Computed values

An O atom (of a hydroxyl; neighbours Zn at 2.06 Å (which has 4 O), In at 2.23 Å (6 O), In at 2.31 Å (6 O); H at 0.980 Å; 0.98 Å from the defect) at interstitial H (charge +1; as a hydroxyl; nearest metals In at 2.6 Å, Zn at 2.6 Å, In at 2.7 Å, In at 3.1 Å and In at 3.2 Å) in amorphous In-Zn oxide (In:Zn = 2:1) was studied in r2SCAN (remark: such values missed their lab check; a learned potential made the glass; includes a lasting rearrangement of the glass), where its quadrupole coupling C_Q of ¹⁷O equals -5.69 MHz and its field-gradient asymmetry η equals 0.14.
Within ωB97M-V/SMD//B3LYP-D4, the first transition state in the aqueous cleavage of the Al-O bond of Al(OH)F(H2O)-OAl(OH)2(H2O) (a cluster model of Al2O3) by F⁻ (3 further explicit waters, etchant at 1 mol/L, a path on which the metal first binds the new group; at this point: Al-F forms and H transfer) is found to have a Al-O Wiberg bond order (bond to the leaving group) of 0.43, an intrinsic atomic orbital charge on the central Al of 1.53 e, an intrinsic atomic orbital charge on the leaving O of -0.92 e and a Al-F Wiberg bond order (forming bond) of 0.16.
Within HSE06, a P$_{Si}$ center in sinoite (Si$_{2}$N$_{2}$O) (in its lowest form at each charge) (remark: not checked against measurements) is found to have a relaxation volume (charge +1, Fermi level at the valence band top) of -7.8 Å³, a relaxation volume (charge +1, Fermi level at the conduction band bottom) of 1.5 Å³, a slope of the formation energy with tensile biaxial strain in the (001) plane (charge +1, Fermi level at the valence band top) of 121 meV/% and a slope of the formation energy with tensile strain under uniaxial stress along [100] (charge +1, Fermi level at the valence band top) of 58 meV/%.
Mo(NMe2)4 adsorbed on bare Ru(0001) (coverage 0.99 per nm², intact) was studied in r2SCAN+rVV10 (remark: this method missed its lab check), where its adsorption energy (negative if bound) equals -4.40 eV.
An H atom (neighbours Zn at 1.63 Å (which has 3 O), Ga at 1.64 Å (3 O); nearest O at 2.54 and 2.66 Å) at an O vacancy holding two H (charge +2; as one H on metal and a hydroxyl; the missing O was bonded to 2 Ga and 1 Zn; nearest metals Ga at 1.7 Å, Ga at 2.1 Å, Zn at 2.2 Å, Zn at 3.3 Å and Zn at 3.5 Å) in non-crystalline Ga-Zn oxide of metal composition Ga:Zn = 1:1 was studied in HSE06 on r2SCAN geometries (remark: such values missed their lab check, which had only other elements; a learned potential made the glass), where its quadrupole coupling C_Q of ²H equals 0.113 MHz and its field-gradient asymmetry η equals 0.03.
A surface Zn atom (bonded to 4 O, and to O of the adsorbate; 1.1 Å below the adsorbate-free surface's top heavy atom) beside reacted acetic acid (split into C2H3O2 (on Zn) and H (on O)) on hydroxyl-terminated wurtzite ZnO(0001) with bridging OH at a surface density of 5.6 nm⁻² (coverage 0.92 per nm²) was studied in r2SCAN ΔSCF on r2SCAN+rVV10 geometries (remark: the slab has an unscreened polarization field; the slab's own field lowers the top's lines by roughly 0.2 eV against the substrate's; other products may be lower), where its core-level Zn 2p3/2 binding-energy shift (relative to the substrate's own line) equals 0.24 eV and its initial-state part of the Zn 2p3/2 shift (relative to the substrate's own line) equals -0.12 eV.
initially bare GaN(10-10), after adsorbing 9.1 HF per nm² (0.99 nm² cell) was studied in r2SCAN+rVV10 (remark: a rebuilt layer, which a real surface needn't reach; from a provisional projection), where its mean H-N ICOHP (added H bonded to 1 N) equals -8.69 eV and its mean H-N bond order ICOBI (added H bonded to 1 N) equals 0.80.
Within PBE0-D3(BJ)//ωB97X-D3(BJ), the gas-phase dissociative electron attachment e⁻ + BH(OtBu) → B(OtBu) + H⁻ (remark: not checked against measurements) is found to have a thermochemical threshold energy at 0 K of 1.87 eV.